Relaxed structures from a DFT study of the etch step *Ga + *PH2 + HBr(g) → *Ga-Br + PH3(g) (HBr turning PH2 into PH3; once the site has reacted with 2 HBr) on bare GaP(110)

They can include metastable forms and reference structures, such as a clean host or a free molecule. Learned potentials proposed many of the starting structures, and made any amorphous part.

A slab (BrGa30HP30), relaxed in r2SCAN+rVV10 with the first 24 atoms held:
62
Lattice="11.5331 0 0 0 10.8735 0 0 0 22.5" pbc="T T F"
P 1.923 1.507 6
P 5.767 1.509 6
P 9.61 1.507 6
P 1.922 6.945 6.001
P 5.767 6.945 6
P 9.611 6.945 6.001
Ga 0 0.376 6.609
Ga 3.845 0.375 6.609
Ga 7.688 0.375 6.609
Ga 0 5.812 6.609
Ga 3.845 5.813 6.609
Ga 7.689 5.813 6.609
Ga 1.923 2.694 8.055
Ga 5.767 2.695 8.055
Ga 9.611 2.694 8.055
P 0 4.058 8.123
P 3.844 4.06 8.124
P 7.689 4.06 8.124
Ga 1.922 8.131 8.055
Ga 5.767 8.131 8.055
Ga 9.611 8.131 8.055
P 0 9.496 8.125
P 3.844 9.496 8.125
P 7.689 9.496 8.125
Ga 0.004 0.002 10.048
Ga 3.828 0.006 10.039
Ga 7.706 0.014 10.032
P 5.766 1.368 10.029
P 1.917 6.808 10.037
P 5.761 6.816 10.043
P 9.616 6.801 10.038
P 1.919 1.393 10.057
P 9.619 1.393 10.053
Ga 0.005 5.42 10.059
Ga 3.837 5.432 10.067
Ga 7.685 5.438 10.056
Ga 5.734 2.784 11.917
P 0.009 9.477 11.95
P 3.83 9.462 11.933
P 7.695 9.463 11.915
Ga 1.949 2.717 12.048
Ga 9.611 2.712 12.04
P 0.007 4.067 12.011
P 3.833 4.125 12.014
P 7.69 4.081 12.009
Ga 9.627 8.106 12.021
Ga 1.918 8.069 12.054
Ga 5.76 8.092 12.057
Ga 0.001 0.333 13.477
Ga 3.645 0.263 13.484
Ga 7.867 0.259 13.465
Ga 0.033 5.841 13.537
Ga 7.669 5.865 13.531
P 5.762 1.255 13.789
Ga 3.872 5.606 13.891
P 1.871 1.519 14.137
P 9.64 1.512 14.123
P 1.946 6.962 14.109
P 5.767 6.998 14.103
P 9.621 6.966 14.091
H 5.746 2.134 14.897
Br 4.007 4.149 15.76

A slab (Br2Ga30H2P30), relaxed in r2SCAN+rVV10 with the first 24 atoms held:
64
Lattice="11.5331 0 0 0 10.8735 0 0 0 22.5" pbc="T T F"
P 1.923 1.507 6
P 5.767 1.509 6
P 9.61 1.507 6
P 1.922 6.945 6.001
P 5.767 6.945 6
P 9.611 6.945 6.001
Ga 0 0.376 6.609
Ga 3.845 0.375 6.609
Ga 7.688 0.375 6.609
Ga 0 5.812 6.609
Ga 3.845 5.813 6.609
Ga 7.689 5.813 6.609
Ga 1.923 2.694 8.055
Ga 5.767 2.695 8.055
Ga 9.611 2.694 8.055
P 0 4.058 8.123
P 3.844 4.06 8.124
P 7.689 4.06 8.124
Ga 1.922 8.131 8.055
Ga 5.767 8.131 8.055
Ga 9.611 8.131 8.055
P 0 9.496 8.125
P 3.844 9.496 8.125
P 7.689 9.496 8.125
P 1.926 1.361 10.03
P 5.766 1.351 10.035
P 9.619 1.355 10.027
Ga 0.006 5.434 10.039
Ga 3.833 5.471 10.029
Ga 7.683 5.45 10.044
P 1.909 6.837 10.048
P 9.617 6.809 10.027
P 5.765 6.842 10.068
Ga 3.834 10.847 10.082
Ga 0.011 10.854 10.058
Ga 7.703 10.868 10.062
Ga 5.765 2.789 11.891
P 11.528 4.022 11.925
P 3.81 4.071 11.924
Ga 9.613 2.648 11.998
Ga 1.917 2.659 12.008
P 7.717 4.054 11.959
Ga 9.623 8.095 12.014
P 3.837 9.526 12.028
P 7.683 9.481 11.97
P 11.532 9.508 12.008
Ga 1.932 8.132 12.058
Ga 5.736 8.121 12.11
Ga 0.006 5.762 13.439
Ga 0.029 0.419 13.522
Ga 3.828 5.801 13.473
Ga 7.688 5.81 13.48
Ga 3.583 0.02 13.934
P 5.404 1.601 13.913
Ga 8.334 10.614 13.869
P 1.884 1.59 14.095
P 9.648 1.571 14.104
P 1.898 6.904 14.087
P 5.756 6.889 14.13
P 9.633 6.907 14.064
H 6.591 1.182 14.557
H 5.043 2.605 14.837
Br 3.759 9.694 15.907
Br 7.734 9.665 15.862

A slab (Br2Ga30H2P30), relaxed in r2SCAN+rVV10 with the first 24 atoms held:
64
Lattice="11.5331 0 0 0 10.8735 0 0 0 25" pbc="T T F"
P 1.923 1.507 6
P 5.767 1.509 6
P 9.61 1.507 6
P 1.922 6.945 6.001
P 5.767 6.945 6
P 9.611 6.945 6.001
Ga 0 0.376 6.609
Ga 3.845 0.375 6.609
Ga 7.688 0.375 6.609
Ga 0 5.812 6.609
Ga 3.845 5.813 6.609
Ga 7.689 5.813 6.609
Ga 1.923 2.694 8.055
Ga 5.767 2.695 8.055
Ga 9.611 2.694 8.055
P 0 4.058 8.123
P 3.844 4.06 8.124
P 7.689 4.06 8.124
Ga 1.922 8.131 8.055
Ga 5.767 8.131 8.055
Ga 9.611 8.131 8.055
P 0 9.496 8.125
P 3.844 9.496 8.125
P 7.689 9.496 8.125
P 1.927 1.361 10.03
P 5.766 1.351 10.035
P 9.619 1.355 10.028
Ga 0.006 5.434 10.04
Ga 3.834 5.472 10.029
Ga 7.683 5.45 10.044
P 1.91 6.837 10.048
P 9.617 6.809 10.027
P 5.765 6.842 10.068
Ga 3.834 10.848 10.082
Ga 0.011 10.854 10.059
Ga 7.704 10.868 10.062
Ga 5.765 2.789 11.891
P 11.528 4.022 11.925
P 3.81 4.071 11.924
Ga 9.613 2.647 11.998
Ga 1.917 2.658 12.008
P 7.717 4.054 11.959
Ga 9.624 8.095 12.014
P -0.001 9.508 12.008
P 3.837 9.526 12.027
P 7.683 9.481 11.969
Ga 1.933 8.132 12.057
Ga 5.736 8.12 12.111
Ga 0.006 5.762 13.439
Ga 0.029 0.419 13.522
Ga 3.827 5.801 13.473
Ga 7.688 5.809 13.479
Ga 3.584 0.02 13.933
P 5.403 1.601 13.914
Ga 8.335 10.614 13.868
P 1.885 1.59 14.094
P 9.649 1.571 14.104
P 1.898 6.905 14.088
P 5.757 6.889 14.13
P 9.633 6.907 14.064
H 6.59 1.186 14.562
H 5.038 2.606 14.836
Br 3.758 9.693 15.906
Br 7.732 9.666 15.861

A slab (Br3Ga30H3P30), relaxed in r2SCAN+rVV10 with the first 24 atoms held:
66
Lattice="11.5331 0 0 0 10.8735 0 0 0 25" pbc="T T F"
P 1.923 1.507 6
P 5.767 1.509 6
P 9.61 1.507 6
P 1.922 6.945 6.001
P 5.767 6.945 6
P 9.611 6.945 6.001
Ga 0 0.376 6.609
Ga 3.845 0.375 6.609
Ga 7.688 0.375 6.609
Ga 0 5.812 6.609
Ga 3.845 5.813 6.609
Ga 7.689 5.813 6.609
Ga 1.923 2.694 8.055
Ga 5.767 2.695 8.055
Ga 9.611 2.694 8.055
P 0 4.058 8.123
P 3.844 4.06 8.124
P 7.689 4.06 8.124
Ga 1.922 8.131 8.055
Ga 5.767 8.131 8.055
Ga 9.611 8.131 8.055
P 0 9.496 8.125
P 3.844 9.496 8.125
P 7.689 9.496 8.125
P 5.764 1.34 10.027
P 1.906 1.356 10.03
P 9.618 1.359 10.03
Ga 11.53 5.426 10.049
Ga 3.839 5.456 10.039
Ga 7.707 5.48 10.019
P 1.911 6.816 10.033
P 5.766 6.839 10.061
P 9.629 6.84 10.051
Ga 11.526 10.838 10.08
Ga 3.817 10.868 10.062
Ga 7.707 10.857 10.07
Ga 5.763 2.824 11.837
P 3.797 4.046 11.938
P 7.738 4.056 11.89
Ga 1.91 2.61 12.027
Ga 9.637 2.642 12.015
P 0.014 4.025 11.95
Ga 1.868 8.107 12.023
P 3.841 9.472 11.971
P 7.7 9.499 12.008
P 0.001 9.556 12.041
Ga 5.782 8.108 12.097
Ga 9.65 8.138 12.062
Ga 7.718 5.772 13.433
Ga 0.001 5.774 13.469
Ga 3.829 5.791 13.457
Ga 7.966 0.15 13.748
Ga 3.196 10.655 13.836
Ga 11.503 0.184 13.924
P 6.113 1.654 13.88
P 1.887 1.577 14.127
P 9.67 1.611 14.104
P 5.782 6.848 14.096
P 1.919 6.915 14.077
P 9.612 6.895 14.087
H 4.931 1.229 14.53
H 6.51 2.631 14.817
H 6.068 9.677 15.794
Br 11.45 9.677 15.839
Br 4.024 9.708 15.86
Br 7.582 9.709 15.93

A slab (Br3Ga30H3P30), relaxed in r2SCAN+rVV10 with the first 24 atoms held:
66
Lattice="11.5331 0 0 0 10.8735 0 0 0 25" pbc="T T F"
P 1.923 1.507 6
P 5.767 1.509 6
P 9.61 1.507 6
P 1.922 6.945 6.001
P 5.767 6.945 6
P 9.611 6.945 6.001
Ga 0 0.376 6.609
Ga 3.845 0.375 6.609
Ga 7.688 0.375 6.609
Ga 0 5.812 6.609
Ga 3.845 5.813 6.609
Ga 7.689 5.813 6.609
Ga 1.923 2.694 8.055
Ga 5.767 2.695 8.055
Ga 9.611 2.694 8.055
P 0 4.058 8.123
P 3.844 4.06 8.124
P 7.689 4.06 8.124
Ga 1.922 8.131 8.055
Ga 5.767 8.131 8.055
Ga 9.611 8.131 8.055
P 0 9.496 8.125
P 3.844 9.496 8.125
P 7.689 9.496 8.125
P 5.768 1.349 10.03
P 1.926 1.361 10.032
P 9.62 1.356 10.029
Ga 0.005 5.434 10.041
Ga 3.833 5.472 10.028
Ga 7.684 5.451 10.044
P 1.909 6.837 10.048
P 9.617 6.81 10.027
P 5.765 6.842 10.068
Ga 3.834 10.849 10.082
Ga 0.011 10.854 10.059
Ga 7.705 10.867 10.062
Ga 5.768 2.786 11.883
P 11.526 4.024 11.929
P 3.811 4.069 11.919
Ga 9.611 2.647 12.001
Ga 1.915 2.661 12.009
P 7.717 4.056 11.959
Ga 9.621 8.095 12.015
P -0.001 9.506 12.008
P 3.838 9.524 12.028
P 7.682 9.482 11.971
Ga 1.932 8.129 12.06
Ga 5.738 8.117 12.111
Ga 0.003 5.764 13.447
Ga 0.027 0.417 13.521
Ga 3.828 5.789 13.478
Ga 7.687 5.808 13.486
Ga 3.592 0.046 13.91
P 5.405 1.627 13.913
Ga 8.322 10.618 13.873
P 1.879 1.594 14.098
P 9.647 1.567 14.106
P 1.901 6.901 14.089
P 5.754 6.886 14.131
P 9.63 6.913 14.069
H 6.58 1.24 14.597
H 5 2.639 14.807
Br 3.737 9.69 15.901
Br 7.669 9.696 15.861
H 4.229 0.798 17.073
Br 4.57 2.085 17.64

A slab (Br3Ga30H3P30), relaxed in r2SCAN+rVV10 with the first 24 atoms held:
66
Lattice="11.5331 0 0 0 10.8735 0 0 0 25" pbc="T T F"
P 1.923 1.507 6
P 5.767 1.509 6
P 9.61 1.507 6
P 1.922 6.945 6.001
P 5.767 6.945 6
P 9.611 6.945 6.001
Ga 0 0.376 6.609
Ga 3.845 0.375 6.609
Ga 7.688 0.375 6.609
Ga 0 5.812 6.609
Ga 3.845 5.813 6.609
Ga 7.689 5.813 6.609
Ga 1.923 2.694 8.055
Ga 5.767 2.695 8.055
Ga 9.611 2.694 8.055
P 0 4.058 8.123
P 3.844 4.06 8.124
P 7.689 4.06 8.124
Ga 1.922 8.131 8.055
Ga 5.767 8.131 8.055
Ga 9.611 8.131 8.055
P 0 9.496 8.125
P 3.844 9.496 8.125
P 7.689 9.496 8.125
P 5.77 1.341 10.028
P 1.915 1.359 10.03
P 9.627 1.356 10.03
Ga 0.003 5.426 10.05
Ga 3.826 5.48 10.019
Ga 7.694 5.456 10.038
P 9.623 6.815 10.033
P 1.904 6.84 10.051
P 5.767 6.839 10.061
Ga 0.008 10.838 10.08
Ga 3.826 10.857 10.07
Ga 7.716 10.869 10.061
Ga 5.77 2.825 11.839
P 7.737 4.046 11.937
P 3.796 4.057 11.889
Ga 1.897 2.642 12.015
Ga 9.624 2.61 12.027
P 11.52 4.025 11.951
Ga 9.666 8.107 12.023
P 3.834 9.499 12.007
P 7.692 9.472 11.97
P -0.001 9.556 12.041
Ga 1.885 8.138 12.063
Ga 5.752 8.108 12.097
Ga 3.816 5.773 13.433
Ga 0 5.774 13.47
Ga 7.705 5.791 13.456
Ga 3.569 0.149 13.747
Ga 8.337 10.654 13.835
Ga 0.03 0.183 13.923
P 5.419 1.657 13.882
P 1.863 1.609 14.104
P 9.646 1.576 14.128
P 5.753 6.847 14.096
P 1.922 6.895 14.088
P 9.615 6.915 14.078
H 6.602 1.24 14.534
H 5.016 2.635 14.815
Br 0.083 9.676 15.837
H 5.474 9.68 15.797
Br 3.957 9.707 15.929
Br 7.507 9.705 15.859

A slab (Br3Ga30P29), relaxed in r2SCAN+rVV10 with the first 24 atoms held:
62
Lattice="11.5331 0 0 0 10.8735 0 0 0 25" pbc="T T F"
P 1.923 1.507 6
P 5.767 1.509 6
P 9.61 1.507 6
P 1.922 6.945 6.001
P 5.767 6.945 6
P 9.611 6.945 6.001
Ga 0 0.376 6.609
Ga 3.845 0.375 6.609
Ga 7.688 0.375 6.609
Ga 0 5.812 6.609
Ga 3.844 5.813 6.609
Ga 7.689 5.813 6.609
Ga 1.923 2.694 8.054
Ga 5.767 2.695 8.055
Ga 9.61 2.694 8.054
P 0 4.058 8.123
P 3.844 4.06 8.124
P 7.689 4.06 8.124
Ga 1.922 8.131 8.055
Ga 5.767 8.131 8.055
Ga 9.611 8.131 8.055
P 0 9.496 8.125
P 3.844 9.496 8.125
P 7.689 9.496 8.125
P 5.766 1.332 10.017
P 1.918 1.361 10.029
P 9.615 1.361 10.029
Ga 0 5.439 10.039
Ga 3.841 5.463 10.039
Ga 7.692 5.463 10.039
P 1.913 6.828 10.044
P 9.62 6.829 10.044
P 5.767 6.842 10.069
Ga 0 10.852 10.064
Ga 3.821 10.852 10.072
Ga 7.712 10.852 10.072
Ga 5.766 2.827 11.8
P 0 4.029 11.922
Ga 1.914 2.654 12.005
Ga 9.619 2.654 12.005
P 3.81 4.063 11.955
P 7.723 4.063 11.955
Ga 1.921 8.122 12.049
Ga 9.613 8.122 12.049
P 0 9.517 12.021
P 3.842 9.505 11.995
P 7.691 9.505 11.995
Ga 5.767 8.129 12.107
Ga 11.532 5.764 13.445
Ga 0 0.431 13.541
Ga 3.842 5.81 13.492
Ga 7.69 5.809 13.491
Br 5.767 1.456 13.912
Ga 3.463 10.815 13.888
Ga 8.07 10.816 13.888
P 1.896 1.602 14.103
P 9.637 1.602 14.103
P 1.9 6.905 14.084
P 5.767 6.906 14.132
P 9.632 6.905 14.083
Br 3.822 9.718 15.869
Br 7.712 9.719 15.869

A slab (Br3Ga30P29), relaxed in r2SCAN+rVV10 with the first 24 atoms held:
62
Lattice="11.5331 0 0 0 10.8735 0 0 0 25" pbc="T T F"
P 1.923 1.507 6
P 5.767 1.509 6
P 9.61 1.507 6
P 1.922 6.945 6.001
P 5.767 6.945 6
P 9.611 6.945 6.001
Ga 0 0.376 6.609
Ga 3.845 0.375 6.609
Ga 7.688 0.375 6.609
Ga 0 5.812 6.609
Ga 3.845 5.813 6.609
Ga 7.689 5.813 6.609
Ga 1.923 2.694 8.055
Ga 5.767 2.695 8.055
Ga 9.611 2.694 8.055
P 0 4.058 8.123
P 3.844 4.06 8.124
P 7.689 4.06 8.124
Ga 1.922 8.131 8.055
Ga 5.767 8.131 8.055
Ga 9.611 8.131 8.055
P 0 9.496 8.125
P 3.844 9.496 8.125
P 7.689 9.496 8.125
P 5.766 1.331 10.016
P 1.918 1.361 10.029
P 9.615 1.36 10.029
Ga 0 5.439 10.039
Ga 3.841 5.462 10.039
Ga 7.692 5.462 10.039
P 1.913 6.829 10.045
P 9.62 6.828 10.045
P 5.766 6.841 10.068
Ga 0 10.852 10.065
Ga 3.82 10.851 10.072
Ga 7.712 10.851 10.072
Ga 5.766 2.828 11.798
P 0 4.028 11.922
Ga 1.913 2.654 12.006
Ga 9.619 2.654 12.006
P 3.809 4.063 11.955
P 7.723 4.063 11.955
Ga 1.92 8.122 12.05
Ga 9.612 8.122 12.05
P 0 9.517 12.022
P 3.842 9.505 11.995
P 7.691 9.505 11.995
Ga 5.766 8.129 12.105
Ga -0.001 5.763 13.445
Ga 0 0.43 13.542
Ga 3.842 5.809 13.493
Ga 7.69 5.809 13.492
Br 5.766 1.455 13.912
Ga 3.465 10.816 13.888
Ga 8.067 10.817 13.888
P 1.896 1.602 14.103
P 9.637 1.602 14.103
P 1.9 6.904 14.084
P 5.766 6.906 14.132
P 9.632 6.904 14.084
Br 3.821 9.719 15.87
Br 7.711 9.719 15.87

A slab (Br3Ga30P29), relaxed in r2SCAN+rVV10 with the first 24 atoms held:
62
Lattice="11.5331 0 0 0 10.8735 0 0 0 25" pbc="T T F"
P 1.923 1.507 6
P 5.767 1.509 6
P 9.61 1.507 6
P 1.922 6.945 6.001
P 5.767 6.945 6
P 9.611 6.945 6.001
Ga 0 0.376 6.609
Ga 3.845 0.375 6.609
Ga 7.688 0.375 6.609
Ga 0 5.812 6.609
Ga 3.845 5.813 6.609
Ga 7.689 5.813 6.609
Ga 1.923 2.694 8.055
Ga 5.767 2.695 8.055
Ga 9.611 2.694 8.055
P 0 4.058 8.123
P 3.844 4.06 8.124
P 7.689 4.06 8.124
Ga 1.922 8.131 8.055
Ga 5.767 8.131 8.055
Ga 9.611 8.131 8.055
P 0 9.496 8.125
P 3.844 9.496 8.125
P 7.689 9.496 8.125
P 5.767 1.289 10.02
P 1.905 1.354 10.016
P 9.629 1.354 10.016
Ga 0 5.43 10.046
Ga 3.836 5.483 10.031
Ga 7.698 5.483 10.031
P 1.905 6.835 10.049
P 9.628 6.835 10.048
P 5.767 6.858 10.079
Ga 0 10.826 10.087
Ga 3.788 10.839 10.083
Ga 7.745 10.839 10.083
Ga 5.766 3.011 11.53
P 0 4.022 11.927
P 3.783 4.05 11.948
P 7.75 4.05 11.948
Ga 1.886 2.602 12.006
Ga 9.647 2.602 12.007
P 3.829 9.509 12.016
P 7.704 9.508 12.016
Ga 1.874 8.131 12.06
Ga 5.766 8.143 12.135
Ga 9.659 8.131 12.059
P 0 9.575 12.059
Ga 0 5.759 13.46
Ga 3.843 5.81 13.475
Ga 7.691 5.81 13.474
Ga 3.247 10.724 13.924
Ga 8.287 10.721 13.925
Ga 0 0.233 13.959
P 1.896 1.647 14.109
P 9.636 1.646 14.111
P 1.911 6.894 14.086
P 5.767 6.887 14.133
P 9.623 6.894 14.085
Br 0.006 9.663 15.795
Br 3.959 9.765 15.851
Br 7.593 9.752 15.853
